## Ti-site-substituted BaTiO3 in the perovskite structure (1 Si per 8 f.u.), zero stress, space group Cm
r2SCAN+rVV10 results
remark: not checked against measurements; functionals give different forms of the perovskite cell
maximum deviation of barium from its ideal crystallographic position: 0.22 Å